First-principles data

crystal  space group  system  functional  remark  result
a-MoO3 with 4.1 OH/nm² (Mo native oxide model)  -  reaction Hf(NMe2)4 → Hf(NMe2)3* + NMe2* (Hf(NMe2)4 = tetrakis(dimethylamido)hafnium) at a full inhibitor layer of acetic acid (bound by AcOH + OH* → C2H3O2* + H2O; 4.1 per nm²), less one molecule per cell,, cell footprint 1.46 nm²  r2SCAN+rVV10  not checked against measurements; a structure isn't fully relaxed; from a constrained structure, not a true saddle; one patch of a glass that a learned potential made; the reference layer relaxed to a lower form  ETS − E(separated reactants) -1.31 eV; inhibitor-induced shift in transition-state energy (inhibited minus uninhibited surface, each at its best site) -0.05 eV
the reaction TaHF4* → TaF4* + H* on Al-terminated Al3Ta(110)  -  -  r2SCAN+rVV10//rev-vdW-DF2  the same calculation in rev-vdW-DF2 missed its lab check; the top lies below the separated reactants or products  intrinsic activation energy of the surface step, from the adsorbed reactant 0.33 eV
surface reaction cyclo[C(CH2CH3)CH2CH2CH2CH2](ads) → cyclo[C(CH2CH3)CH2CH2CH2CH](ads) + H(ads) on Ir(211)  -  -  harmonic transition-state theory on r2SCAN+rVV10//rev-vdW-DF2  the same calculation in rev-vdW-DF2 missed its lab check on barriers  decadic logarithm of the forward rate coefficient in s⁻¹ at 200 °C 13.0; decadic logarithm of the forward rate coefficient in s⁻¹ at 300 °C 13.1; decadic logarithm of the forward rate coefficient in s⁻¹ at 400 °C 13.1; log10 kb (s⁻¹ per site, unit coverages) at 300 °C 1.9
Mo(NH2)F6* → MoF6* + NH2* on the Mo/N-terminated β-Mo2N(001) surface  -  -  RPBE//rev-vdW-DF2  this method puts whole depositions too far uphill  ΔE of reaction with adsorbates at infinite separation -0.34 eV
baddeleyite (ZrO2)  -  H_{i}-C_{O} associate, charge 0, spin 1/2, on the O site with 3 Zr at a mean 2.09 Å, about C1 symmetry, nucleus: H with 1 C at 1.10 Å and 1 Zr at 2.25 Å, part of the defect, 1.1 Å from the atom with the most spin  DFT-HSE06  this charge is never the stable one  ¹H principal hyperfine coupling constant (smallest in magnitude) -6.70 MHz; ¹H hyperfine parameter A2 (principal values ordered by magnitude) -34.7 MHz; largest-magnitude eigenvalue of A(¹H) -68.5 MHz
a single Cl adatom on bare TiN(111), ending in Ti  -  -  rev-vdW-DF2  the program warned about an electronic state  closest Ti separation at the energetically most favourable adsorption site 2.50 Å; vertical distance above the outermost atom of the clean surface, at the minimum-energy site 1.80 Å; Bader charge in the most favourable adsorption site -0.78 e; adatom local spin magnetic moment, magnitude, by Hirshfeld analysis at the energetically most favourable site 0.07 μ_B
cubic BAs  -  Y_{B}, charge-neutral defect, Y relaxed from the lattice site to an interstitial-like position next to a vacancy  HSE06 (partly with r2SCAN force constants) + T-matrix and Boltzmann transport  the same calculation in r2SCAN missed its lab check; from a small supercell, whose images affect the defect strongly  κph (T = 300 K, n_def = 1 × 10¹⁷ cm⁻³) 1560 W m-1 K-1; κ_lat(300 K) at a defect concentration of 1×10¹⁸ cm⁻³ 1160 W m-1 K-1; phonon contribution to the thermal conductivity at 300 K with 1 × 10¹⁹ defects per cm³ 389 W m-1 K-1; κph (T = 300 K, N_def = 1 × 10²⁰ cm⁻³) 97.9 W m-1 K-1
amorphous In-Ga-Zn oxide (In:Ga:Zn = 1:4:1)  -  O atom (neighbours Ga at 1.85 Å (which has 3 O), Ga at 1.85 Å (4 O), Ga at 1.92 Å (5 O); 2.95 Å from the defect) at an O vacancy (charge +1; the missing O was bonded to 1 In and 2 Ga; nearest metals Ga at 1.7 Å, Ga at 2.2 Å, In at 2.5 Å, Ga at 3.1 Å and Ga at 3.4 Å)  LAK on r2SCAN geometries  a learned potential made the glass; this form is never the stable one in HSE06  Ns↑ − Ns↓ in the atom's PAW sphere 0.008 electrons; spin-up minus spin-down p occupancy of the atom's PAW sphere 0.061 electrons
OH-terminated α-quartz SiO2(0001) (9.7 geminal silanols/nm²)  -  etch step (*O)2SiF2 + HCOOH(g) → (*O)SiF2(OCHO) + *OH (HCOOH breaking the Si-O back bond), simulation cell with a 1.44 nm² cross-section parallel to the surface  r2SCAN+rVV10  -  interatomic Si-O distance in the activated complex (bond made by the reaction) 1.81 Å; interatomic O-H distance in the activated complex (bond made by the reaction) 1.04 Å; interatomic O-H distance in the activated complex (bond cleaved by the reaction) 1.48 Å; interatomic Si-O distance in the activated complex (bond cleaved by the reaction) 1.89 Å; lower bound on the imaginary-mode wavenumber of the transition state 50 1/cm
Ag at the coincidence boundary between Cu (111) and Ru (0001)  -  0.72 nm² of interface per solute atom, supercell with 13:12 surface cells, rotation angle 16.1°, in-plane strains in Ru of -2.7% and -2.7%  DFT-r2SCAN  not checked against measurements; an idealized interface, with no sites tried inside the Ru; the conductor would break within itself first  surface segregation energy of the solute at the Ru fracture surface relative to a substitutional site in bulk Cu (negative = favorable) -0.30 eV
amorphous indium gallium zinc oxide with an atomic ratio of In:Ga:Zn = 2:1:1  -  O atom (neighbours Ga at 1.84 Å (which has 4 O), Zn at 1.92 Å (4 O), In at 2.17 Å (6 O), In at 2.59 Å (5 O); 2.63 Å from the defect) at an O vacancy (charge 0; the missing O was bonded to 2 In and 1 Ga; nearest metals In at 1.6 Å, In at 1.8 Å, In at 2.7 Å, Ga at 2.8 Å and Ga at 3.4 Å), 1 eV line broadening, absolute energy scale set by the measured peak of ZnO  r2SCAN with a full core hole  such values missed their lab check; a learned potential made the glass  oxygen K-edge XAS onset (0.25 Mb cross-section threshold) 531.74 eV; O K-edge XAS centroid (528–548 eV) 538.62 eV; photon energy of the 1st of 3 absorption maxima at the oxygen K edge 533.6 eV; O K-edge photoabsorption peak location (no. 2 of 3) 535.8 eV; O K-edge XANES peak position (peak 3 of 3) 543.5 eV
zinc-blende AlAs  F-43m, #216  vanadium-for-Al substitution, 1×10^20 uncharged defects per cm³, each with 2 unpaired electrons  HSE06 (partly with r2SCAN force constants) + T-matrix and Boltzmann transport  the same calculation in r2SCAN missed its lab check; leaves out scattering by the defect's spin or reorientation  κ_lat at 300 K with the defects modeled as pure mass disorder 81.2 W m-1 K-1; phonon thermal conductivity at 300 K with defect-induced force-constant changes but no mass difference 63.9 W m-1 K-1